Simulation summary

| compound | symmetry | functional | remark | alloy formation enthalpy from the Cmmm parent compounds Ca2IrO4 and Mn2IrO4 [meV per atom] |
|---|---|---|---|---|
| CaMnIrO4 (calcium manganese iridium oxide) | P2/m | rSCAN | doubtful: it includes the strain energy of another functional's geometry | -33.09 |